Crystal & Space group & Method & Magnetic moment per atom [Bohr magnetons per atom] \\
\hline
rhombohedral NaW$_{2}$N$_{3}$ & R3m, #160 & r2SCAN & 0.00 \\
orthorhombic TlSbB$_{2}$O$_{6}$ & Ama2, #40 & r2SCAN & 0.00 \\